{"compound": "baddeleyite-type HfO2", "system": "N_O-Ta_Hf associate, O site type: 4 × Hf at mean 2.20 Å, spin polarization 1 μB at q = -1 and 2 μB at q = -2", "method": "DFT (r2SCAN)", "remark": "the pair isn't bound at some charges; one charge would lose its carrier to a band", "ΔQ (-1/-2) [amu^½ Å]": 1.33, "largest atomic displacement between the -1 and -2 charge states [Å]": 0.09}
{"compound": "4H-SiC", "system": "N_C-V_Si associate, at the h site of C and the k site of Si, spin moment 2 μB in charge state -1 and 1 μB in charge state -2", "method": "hybrid DFT (HSE06)", "ΔQ (-1/-2) [amu^½ Å]": 0.70, "largest atomic displacement between the -1 and -2 charge states [Å]": 0.05}
{"compound": "quartz (SiO2)", "space_group": "#154", "system": "B_Si-P_Si associate, spin magnetic moments of 1 and 0 μB in charge states -1 and -2, respectively, metastable in charge state -1", "method": "DFT (r2SCAN)", "remark": "one charge is never the lowest (negative U); the pair isn't bound at some charges", "ΔQ (-1/-2) [amu^½ Å]": 7.61, "largest atomic displacement between the -1 and -2 charge states [Å]": 1.28}
{"compound": "alpha-Al2O3", "system": "point defect Co_Al, overall spin moment 3 μB when the defect charge is -1, 2 μB when it is -2", "method": "hybrid DFT (HSE06)", "ΔQ (-1/-2) [amu^½ Å]": 1.10, "largest atomic displacement between the -1 and -2 charge states [Å]": 0.07}